Q: What does PET-OMat-S (machine-learned potential) give for CaMn2S3 [P-3m1]?
A: The elastic modulus C44 is 36.87 GPa, the Voigt-Reuss-Hill Poisson ratio ν_VRH is 0.259, the polycrystalline longitudinal sound velocity is 5.705 km/s, the S-wave velocity of the polycrystalline material is 3.253 km/s and the elastic-constant Debye temperature T_D is 401.1 K.